Simulation summary

[GGA-PBE] WTiO4 (space group Cmmm), -3% uniaxial strain along [100]: calculated E_g = 0.0 eV
[PBE+D3(BJ)] tin platinum selenide SnPtSe4 (space group P-3m1), uniaxial strain ∥ [11-20]: +1%: calculated E_g = 0.0 eV
[LDA] ThCN (space group C2/m): calculated E_g = 1.3 eV
[GGA-PBE] scandium gallium nitride ScGaN2 (space group P4/mmm), +3% equibiaxial strain in (001): calculated E_g = 0.0 eV